Calculated properties

Crystal & Symmetry & Case & Theory & Remark & Result \\
\hline
Nb$_{4}$PtRh$_{11}$ & I4/mmm, #139 & - & PBEsol & doubtful: the average over energy may be far from the value at the Fermi level itself, and can even change the other way & N(E) within ~0.4 eV of E$_{F}$ 0.598 states/eV per atom \\
La2AuP2O & C2/m & (110) surface, 4.0 Å film & HSEsol+SOC & doubtful: it includes the strain energy of another functional's geometry & γ$_{surf}$ 0.96 J/m² \\
SnSi3C2Ge2 & P3m1 & (11-20) surface, 9.0 Å film & PBEsol & - & γ$_{surf}$ 0.77 J/m² \\
Na$_{3}$CrSiCO$_{7}$ & P2$_{1}$/m, #11 & - & HISS & doubtful & directionally averaged hole effective mass (harmonic mean) 3.787 mₑ \\